1. Os-doped 2H-MoTe2 (P63/mmc) with 4.17% of Mo sites substituted (5.4×10²⁰ cm⁻³), bulk layered material, dopants in the neutral charge state, periodically repeated, pristine-host r2SCAN+rVV10 cell, C2v (mm2) point symmetry at the dopant site, without SOC: r²SCAN on r²SCAN+rVV10 geometries (remark: not checked against measurements) calculated mean energy of the in-gap dopant band (VBM = 0) 0.37 eV, calculated lower edge of the in-gap impurity band relative to the VBM 0.26 eV, calculated in-gap impurity band maximum above the valence band edge 0.44 eV, filling fraction of the dopant-induced band in the gap 100 %, dopant (Os) contribution to the in-gap defect band 16 %, contribution of the atoms neighboring Os to the in-gap impurity band 8 %
2. C-doped GaSb (F-43m, 2.7×10²⁰ cm⁻³, 1.56% of Ga sites substituted), regular array of uncharged dopant atoms, r2SCAN+rVV10-optimized cell of the undoped host, spin-orbit effects omitted: r2SCAN (remark: not checked against measurements) calculated mean energy of the in-gap dopant band (VBM = 0) 0.39 eV, calculated lower edge of the in-gap impurity band relative to the VBM 0.00 eV, calculated in-gap impurity band maximum above the valence band edge 0.52 eV, filling fraction of the dopant-induced band in the gap 50 %, dopant (C) contribution to the in-gap defect band 12 %, contribution of the atoms neighboring C to the in-gap impurity band 35 %
3. ZnO (P63mc) with P on 2.78% of the Zn sites (1.2×10²¹ cm⁻³), periodic array of neutral dopants, at the undoped r2SCAN lattice, site symmetry m, no spin-orbit coupling: LAK on r²SCAN geometries (remark: not checked against measurements; another form is close in energy, and other methods may prefer it) calculated mean energy of the in-gap dopant band (VBM = 0) 0.49 eV, calculated lower edge of the in-gap impurity band relative to the VBM 0.29 eV, calculated in-gap impurity band maximum above the valence band edge 0.57 eV, filling fraction of the dopant-induced band in the gap 100 %, dopant (P) contribution to the in-gap defect band 19 %, contribution of the atoms neighboring P to the in-gap impurity band 57 %